First-principles data

Compound  Space group  System  Theory  Remark  Result
Ge atom dissolved interstitially in amorphous Ta₂O₅  -  net charge +4, mean of the cells  HSE06 on r²SCAN geometries  not checked against measurements; a learned potential made the glass; a lower path may be missing  effective migration barrier over 10 Å, measured from the lowest site 2.88 eV
Cl substituting for Si at the metastable form of the coincidence interface of C54 TiSi2(001) with N-terminated TiN(111)  -  substituting on the most compressed Si site, one solute atom per 1.38 nm², matched at 7:19 surface cells, rotated by 4.2°, TiN strained by -3.1% and -3.6%, with a the shortest axis and c the longest  r2SCAN meta-GGA  not checked against measurements; an idealized interface, with no sites tried inside the TiN; the clean interface may be only metastable; the solute relaxes over 1 Å off that site  segregation energy relative to a substitutional site in bulk TiSi₂ (negative = favorable segregation) -0.31 eV
4H-SiC  -  Ir interstitial, 4H polytype, charge 0, spin 1/2, about C1 symmetry, nucleus: Ir with 3 C at 1.93 to 2.15 Å and 5 Si at 2.14 to 2.60 Å, part of the defect, 1.93 Å from the atom with the most spin  HSE06 hybrid DFT  transition-metal guests' couplings missed their lab check; the orbital term is left out, and may be large; the isotropic part lacks core polarization; in a test radical the isotropic part was over 25% off the all-electron value  anisotropic ¹⁹³Ir hyperfine constant b (A∥ = a + 2b) -10.8 MHz
bond cleavage in HCOOH* yielding COOH* and H* on the (211) facet of Ir after preadsorption of 1.6 C5H4Et per nm²  -  surface cell area 1.82 nm²  harmonic transition-state theory on optB88-vdW//rev-vdW-DF2  the same calculation in rev-vdW-DF2 missed its lab check on clean surfaces' barriers  lg(k_fwd/s⁻¹) at 200 °C 9.2; lg(k_fwd/s⁻¹) at 300 °C 9.8; lg(k_fwd/s⁻¹) at 400 °C 10.2; base-10 logarithm of the per-site reverse rate constant in s⁻¹ at 300 °C and unit coverages 0.9
bixbyite-structure In₂O₃(111) surface hydroxylated with 3.4 bridge-bonded OH per nm²  -  reaction O-H* + O-In(acac)2* → (O)2In(acac)* + Hacac (later ligand exchange; following O-H* + In(acac)3 → O-In(acac)2* + Hacac; the grafted In is bonded to one O and one OH of the surface), 1.78 nm² surface cell  transition-state theory on r²SCAN+rVV10  this method missed its lab check on barriers; a higher saddle may lie on the way; may be largely strain; the products lie above the transition state  base-10 logarithm of the barrier-crossing rate constant in s⁻¹ at 100 °C -14.2; base-10 logarithm of the barrier-crossing rate constant in s⁻¹ at 200 °C -8.5; base-10 logarithm of the barrier-crossing rate constant in s⁻¹ at 300 °C -4.8; base-10 logarithm of the barrier-crossing rate constant in s⁻¹ at 400 °C -2.1
hexagonal La2O3  P-3m1  C on La's site, net spin 2 μB at charge +3 and 1 μB at charge +2  HSE06 hybrid DFT  the same atoms are lower as another defect; from an extrapolated curve; such barriers missed their lab check, and real ones can be far lower  classical electron capture barrier at charge +3 from the configuration coordinate diagram 2.48 eV
reaction Co(tmeda)* → Co* + tmeda* on Co/Si-terminated CoSi2(110)  -  tmeda: tetramethylethylenediamine  rev-vdW-DF2  this method missed its lab check; the saddle is mainly another motion than the bond's breaking  barrier height from the adsorbed reactant to the transition state 0.48 eV
outward P diffusion at Mo(111)  -  phosphorus at 1.9 atoms/nm², subsurface-to-surface, from the lowest-energy site 2.15–4.3 Å deep to the lowest-energy surface site  rev-vdW-DF2  not checked against measurements; run without spin, though it may be magnetic; metastable, as a structure with a displaced host atom lies over 1 eV lower; the saddle leads to a state with a displaced host atom; not the effective barrier, as the route passes a lower minimum that would trap the atom  energy of the saddle point relative to the starting site, without zero-point energy 0.11 eV
(101)-oriented alpha-cristobalite SiO₂ with a silanol number of 4.9 OH/nm2 (all single silanols)  -  reaction O-ZrI3* + H2O → O-ZrI2(OH)* + HI (co-reactant's ligand exchange; following O-H* + ZrI4 → O-ZrI3* + HI; the grafted Zr is bonded to one O and one OH of the surface), 1.63 nm² supercell  HSE06-D3(BJ)//r²SCAN+rVV10  -  calculated initial band gap E_g of the thin slab with its surface states 3.68 eV; highest occupied orbital energy E_HOMO of the unreacted slab (vacuum level at zero) -7.29 eV; energy of the slab's lowest unoccupied state relative to the vacuum level before reaction -3.61 eV; calculated band gap E_g of the thin slab with surface states at the transition-state geometry 3.79 eV; calculated thin-slab band gap with surface states for the product surface after any gaseous product has desorbed 4.12 eV; vacuum-aligned highest occupied eigenvalue of the slab in the final state without any gas-phase product -7.29 eV
anatase TiO₂  -  Y incorporated on the Ti sublattice, charge 0, spin 1/2, about C2v symmetry, nucleus: O with 3 Ti at 1.91 to 2.00 Å, 2.67 Å from the atom with the most spin, mean of 4 alike  PBEsol on HSE06 geometries  a lower, rearranged state exists; the sign means little, as η is near 1  ¹⁷O quadrupolar coupling constant C_Q 1.14 MHz
α-Al₂O₃  -  Re incorporated on the Al sublattice, charge +1, spin 3/2, about C3 symmetry, nucleus: Al with 6 O at 1.84 to 1.99 Å, 3.56 Å from the atom with the most spin, mean of 3 alike  DD-PBE0 on HSE06 geometries  -  ²⁷Al quadrupolar coupling constant 2.84 MHz; net spin within the atom's Voronoi cell 0.005 electrons
Ir atom dissolved interstitially in amorphous CaMgSi₂O₆  -  net charge 0, mean of the cells  r2SCAN meta-GGA  not checked against measurements; a learned potential made the glass  effective migration barrier over 10 Å, measured from the lowest site 2.60 eV
Zn₂SiO₄ in non-crystalline form  -  reaction Zn-O + CH3OH → Zn-OCH3 + H-O of one molecule with one Zn-O bond, at one 2.05 Å bond picked for a low transition state and for a low product, with the attacked Zn bonded to 4 O, and the leaving O to 1 Si and 2 Zn at angles of 121° and 122° to the bond, at the transition state  r²SCAN+rVV10  a learned potential made the glass; other bonds change too  partial charge of the attacked zinc from Bader analysis 1.37 e; net atomic charge of the leaving O from Bader analysis -1.47 e; QTAIM charge of the molecule's O atom -1.23 e; Bader charge of the transferred hydrogen 0.66 e
Ru  P6₃/mmc  H_i-O_i defect pair, supercell of 96 sites, d(H–O) = 2.44 Å, 2 host neighbors in common, CN(H–Ru) = 6, CN(O–Ru) = 4  r2SCAN meta-GGA  -  change in relaxation volume upon pair formation -0.1 Å3; greatest distance moved by a host atom 0.39 Å; net Bader charge of hydrogen -0.21 e; d_min(H-Ru) 1.89 Å; net Bader charge of oxygen -0.96 e; d_min(O-Ru) 1.87 Å
cubic Y₂O₃  Ia3̄  Si–N complex (Si_Y–N_O), charge -2, C1 symmetry, local vibrational mode: the 3rd highest of 3, mainly a stretch of O-Si  RPBE at r²SCAN's lattice  its lab check passed, but had no case like this  harmonic wavenumber 649 1/cm
wurtzite GaN with Li on 12.5% of the cation sites and Si on 25% of the cation sites  -  stress-free, one quasi-random Ga30Si12Li6N48 cell  HSE06 on r²SCAN+rVV10 geometries  this method missed its lab check  calculated bandgap energy (counting any defect levels) 2.70 eV
wurtzite BeO  P6₃mc  H interstitial, defect charge of -1  PBEsol (partly with r²SCAN force constants) + T-matrix  not checked against measurements; the defect's scattering is probably a little low; a charged defect's resonance can depend on the cell's size  lowest phonon resonance frequency (sharp or broad resonance) in the scattering phase shifts 10 THz
beta-Ga₂O₃  C2/m  Zn–Ti complex (Zn_Ga–Ti_Ga), charge +1, spin 1/2, on the Ga site with 4 O at a mean 1.84 Å and the Ga site with 6 O at a mean 2.00 Å, about C1 symmetry, nucleus: Ga with 4 O at 1.82 to 1.87 Å, 3.24 Å from the atom with the most spin  r²SCAN on HSE06 geometries  -  net spin within the atom's Voronoi cell -0.003 electrons
underdense amorphous InGaZnO₄ of density 5.24 g/cm³  -  Zn atom (neighbours O at 1.93, 1.94 and 1.98 Å; H at 1.71 Å; nearest metal Zn at 2.87 Å; 1.71 Å from the defect) at an O vacancy holding one H (charge 0; as H on metal; the missing O was bonded to 2 Ga and 1 Zn; nearest metals Zn at 1.6 Å, Ga at 1.9 Å, Ga at 2.7 Å, Zn at 2.8 Å and Zn at 3.6 Å)  LAK on r²SCAN geometries  not checked against measurements; a learned potential made the glass; the isotropic part lacks core polarization; this form is never the stable one in HSE06  ⁶⁷Zn isotropic hf coupling 24.1 MHz; ⁶⁷Zn hyperfine coupling A_xx (smallest-magnitude principal value) 21.6 MHz; intermediate-magnitude principal component of the zinc-67 hyperfine interaction 22.4 MHz; ⁶⁷Zn HFC tensor principal value of greatest magnitude 28.4 MHz
a-In-Zn-O (cation ratio In:Zn = 1:3)  -  random atom, undefected  LAK ΔSCF on r²SCAN geometries  not checked against measurements; a learned potential made the glass  average Zn 2p chemical shift for zinc bonded to 4 O (10 sites, relative to the mean zinc binding energy in the defect-free film) -0.05 eV; average Zn 2p chemical shift for zinc bonded to 5 O (4 sites, relative to the mean zinc binding energy in the defect-free film) 0.04 eV
bare tetragonal SrTiO3(001), TiO2-ended  -  ordered monolayer of the phosphonic acid C18H39O3P (R-PO(OH)2 → RPO3H* + H*, R = octadecyl, H* on a surface anion), Γ = 2.2 molecules nm⁻², 2/cell  rev-vdW-DF2  -  number of gauche dihedrals in the tail chains 0 per cell; number of adsorbate–surface bonds averaged over the molecules 2 per molecule; average O(molecule)–Ti(surface) bond distance 1.98 Å
the gas-phase abstraction Ru(Me-amd)2(CO)2 + CH3 → Ru(CH3NC(CH3)NCH2)(Me-amd)(CO)2 + CH4  -  Me-amd: N,N'-dimethylacetamidinate  r²SCAN-D4//ωB97X-D3(BJ)  the same calculation in ωB97M-V missed its lab check on activation energies  enthalpy of the doublet transition state relative to the separated reactants at 298 K 10.4 kJ mol⁻¹
encounter complex in the gas-phase protolytic reaction of MoO₂(NH₂)Cl with NH₃ yielding MoO₂(NH₂)₂ and HCl  -  multiplicity: singlet  ωB97X-D3(BJ)  -  distance between the H and Cl atoms that become bonded in the reaction 2.93 Å; hydrogen-chlorine bond order from Mayer analysis for the bond that the reaction forms 0.00
H₃PO₄-assisted hydrolysis of the Si–N bond of Si(NH₂)₂-NH in the Si(NH₂)₂NH(SiH₂NH) ring (a silicon nitride cluster model) in aqueous solution  -  associative attack at 1 molar etchant, with 3 more water molecules included explicitly  LC-ωPBE-D3(BJ)/SMD//B3LYP-D4  this method missed its lab check  Gibbs free energy of association of the separated reactants into the reactant complex at 25 °C -10.2 kJ mol⁻¹; ΔG‡(TS1) vs. separated reactants (Si–O formation, 25 °C) 2.1 kJ mol⁻¹; ΔG for forming the first intermediate, an adduct, from the separate reactants at 25 °C -10.7 kJ mol⁻¹; second-intermediate free energy referenced to the free reactants (adduct, 25 °C) -40.0 kJ mol⁻¹; ΔG(TS3, H transfer) vs. separated reactants at 25 °C -39.2 kJ mol⁻¹; Gibbs energy ΔG at 25 °C of the third intermediate (an adduct) referenced to infinitely separated reactants -61.4 kJ mol⁻¹